Computed values

According to DFT (r2SCAN), cubic Ca<sub>4</sub>Ru<sub>6</sub>O<sub>19</sub> (I23, cubic) has a ΔH<sub>f</sub> of -1.72 eV atom⁻¹. At the DFT (r2SCAN) level, TaVI6 (P-31m) shows a ΔH<sub>f</sub> of -0.66 eV atom⁻¹. At the hybrid DFT (HSE06) level, monoclinic Ag<sub>2</sub>ZnSiSe<sub>4</sub> (Pc, monoclinic) shows a ΔH<sub>f</sub> of -0.51 eV atom⁻¹. According to r2SCAN+rVV10, monoclinic Ta<sub>6</sub>Mo (C2/m, monoclinic) has a ΔH<sub>f</sub> of -0.07 eV atom⁻¹. According to DFT (r2SCAN), cubic GaMo<sub>4</sub>Se<sub>4</sub>S<sub>4</sub> (F-43m, cubic) has a ΔH<sub>f</sub> of -0.84 eV atom⁻¹. At the DFT (r2SCAN) level, orthorhombic LaInO<sub>3</sub> shows a ΔH<sub>f</sub> of -2.80 eV atom⁻¹. At the r2SCAN+rVV10 level, monoclinic KTl<sub>3</sub>Se<sub>2</sub> (C2/m, monoclinic) shows a ΔH<sub>f</sub> of -0.63 eV atom⁻¹. At the DFT (r2SCAN) level, orthorhombic Mg<sub>2</sub>Si<sub>5</sub>N<sub>8</sub> (Pmn2<sub>1</sub>, orthorhombic) shows a ΔH<sub>f</sub> of -1.18 eV atom⁻¹.